{"compound": "Ta3TiRu4Ni4Pt4", "space_group": "Immm", "method": "vdW-DF2", "remark": "doubtful: it includes the strain energy of another functional's geometry", "energy of mixing from TaRuNiPt and TiRuNiPt in the Pmmm structure [meV/atom]": -3.051}
{"compound": "orthorhombic TaTi3Ru4Ni4Pt4", "space_group": "Immm, orthorhombic", "method": "vdW-DF2", "remark": "doubtful: it includes the strain energy of another functional's geometry", "energy of mixing from TaRuNiPt and TiRuNiPt in the Pmmm structure [meV/atom]": -2.415}